Ga3ZnIr4(112) surface (P4/mmm) by RPBE -> E_ads of CO (RPBE) -1.94 eV